Calculated properties

At the r2SCAN+rVV10 level, pyridine adsorbed on bare rutile GeO2(110) (adsorbed as the whole molecule, 0.93 per square nanometre) shows a length of the shortest adsorbate-to-surface N-Ge bond of 2.08 Å and a largest change in C–N bond distance upon adsorption of 0.011 Å.